Calculated properties

| formula | symmetry | case | theory | remark | result |
|---|---|---|---|---|---|
| W2CoNi | I4/mmm | - | DFT-LDA | - | density of states within about 0.4 eV of the Fermi level 0.815 states/eV per atom; highest zone-centre vibration of the computed cell 237.1 cm⁻¹; largest spin moment on one atom 0.000 μB |
| MgZn3Hg2S2Se4 | Cm | - | HSE06 hybrid DFT | - | calculated band gap 1.53 eV |
| BaPtGaSnGe | Aem2 | superlattice with a 1 + 1 repeat | r2SCAN meta-GGA | - | mean distance from Ge to its 4 nearest neighbours 2.681 Å |
| CdHgMg4S2Te3Se | Cm | superlattice with a 1 + 1 repeat | r2SCAN meta-GGA | - | mean electron effective mass 0.15 electron masses |
| VNiSi | P63/mmc | - | r2SCAN meta-GGA | - | volume 11.8 Å³ per atom |
| BaSrMgZnN | Pmm2 | superlattice with a 2 + 2 repeat | DFT (PBEsol) | - | volume 24.9 Å³ per atom |
| TaNbMn2Ni4 | P4/mmm | superlattice with a 1 + 1 repeat | PET-OMat-S (machine-learned potential) | - | volume 12.7 Å³ per atom |
| Nb2Ir3Ru3 | P-3m1 | superlattice with a 2 + 2 repeat | MACE-MPA-0 (machine-learned potential) | - | volume 15.0 Å³ per atom |
| LiBS2 | I-42d | - | MS-PBEl | - | mean electron effective mass 0.42 electron masses |
| LaAuInGa2 | Imm2 | - | MACE-MPA-0 (machine-learned potential) | - | shear modulus (Hill average) 27.18 GPa; Young's modulus (Hill average) 72.28 GPa; Poisson's ratio (Hill average) 0.330; longitudinal speed of sound in a polycrystal 3.523 km/s; transverse speed of sound in a polycrystal 1.776 km/s; elastic Debye temperature 209.2 K |
| HfNiAuSi2 | I-4m2 | - | DFT (PBEsol) | - | highest zone-centre vibration of the computed cell 552.3 cm⁻¹ |
| PbCu2O3 | Pmmn | - | r2SCAN meta-GGA | doubtful | lattice constant c 3.940 Å |